Simulation summary

Q: What does GGA-PBE give for BOW₄ (I4̄m2)?
A: The density of states within about 0.2 eV of the Fermi energy is 0.457 states/eV per atom.

Task: estimate the GGA-PBE result for CoH₆VZr₂ (Amm2).
Answer: density of states within about 0.2 eV of the Fermi energy 0.441 states/eV per atom, spin polarisation near the Fermi level -15.64 % and maximum spin magnetic moment on a single atom 0.640 μ_B

Task: estimate the GGA-PBEsol result for the (010) facet of NbPt₂ (Immm) (9.9 Å thin film).
Answer: density of states within about 0.2 eV of the Fermi energy 0.872 states/eV per atom

Task: estimate the GGA-PBEsol result for the (112̄0) facet of InTl (R3̄m) (10.4 Å thin film).
Answer: density of states within about 0.2 eV of the Fermi energy 0.640 states/eV per atom

Q: What does rev-vdW-DF2 give for the (101̄0) facet of BiMn (P6₃/mmc) (14.9 Å thin film)?
A: The density of states within about 0.2 eV of the Fermi energy is 0.517 states/eV per atom, the spin polarisation near the Fermi level is -7.29 % and the maximum spin magnetic moment on a single atom is 3.556 μ_B.

Q: What does DFT-LDA give for AlGeLa (I4₁md) (remark: doubtful)?
A: The density of states within about 0.2 eV of the Fermi energy is 0.173 states/eV per atom.

Task: estimate the r2SCAN+D3(BJ) result for the (001) facet of Al (4.0 Å thin film).
Answer: density of states within about 0.2 eV of the Fermi energy 0.472 states/eV per atom

Q: What does optB88-vdW give for a (10-10) film of AuSn (≈12-Å-thick layer)?
A: The density of states within about 0.2 eV of the Fermi energy is 0.528 states/eV per atom.